Computed values

Ba$_{2}$ZnAsBi (Ima2, no. 46), ε_[100] = +2.4%, uniaxial | PBE | longest distance from Bi to its first shell of neighbours 2.922 Å | mean transverse strain -0.416 %
Ba$_{3}$MnTaO$_{7}$ (Aea2, no. 41) | r²SCAN | magnetic moment 0.33 μB per atom
Nb$_{6}$As$_{5}$P (C2, no. 5) | PBE | lowest optical phonon at the zone centre (negative if imaginary) 113.6 cm⁻¹
Ga$_{3}$SeS$_{2}$ (C2/m, no. 12), +1.6% (010) biaxial strain | PBE+D3(BJ) | longest distance from S to its first shell of neighbours 2.366 Å | strain normal to the (010) plane -0.527 %
V2GaO4 (Fd-3m), +2% biaxial strain in the (110) plane, other dimensions held | AM05 | density of states within about 0.4 eV of the Fermi level 0.701 states/eV per atom
BaSr2Ti3O9 (P-3m1) | PBE | calculated band gap 1.86 eV
ordered Hf$_{0.5}$Zr$_{0.5}$ (P-6m2, no. 187), +2% (0001) biaxial strain | PBE (remark: doubtful) | energy relative to the unstrained cell 10.19 meV/atom
InGa3O6 (Cm) | HSE06@PBE | calculated band gap 3.21 eV; vs observed: (In0.25Ga0.75)2O3 (alloy): band gap = 4.55 eV (film)